DFT results

At the DD-RSH-CAM level, the Zn_In defect in InAl3P4 (No. 215) (ordered phase of the alloy) (remark: this charge state isn't settled) shows a nearest-neighbour Zn–P distance, charge state 0 of 2.38 Å, a Zn displacement from the ideal lattice site, charge state 0 of 0.06 Å, a nearest-neighbour Zn–P distance, charge state -1 of 2.41 Å and a Zn displacement from the ideal lattice site, charge state -1 of 0.00 Å.